Simulation summary

formula; symmetry; case; functional; result
Pb3HgS2Te2; P3m1; on the lattice of Cd3HgS2Te2; DFT (r2SCAN); "mean distance to the nearest neighbour 2.716 Å; mean distance from the Pb site to its 4 nearest neighbours 2.851 Å"
indium gallium aluminum phosphide (InGaAlP3); Pmm2, no. 25; -; DFT (r2SCAN); "density 3.819 g/cm³; mean distance to the nearest neighbour 2.397 Å; lattice constant a 3.962 Å; lattice constant b 11.90 Å; lattice constant c 5.613 Å; mean distance from the P site to its 4 nearest neighbours 2.431 Å"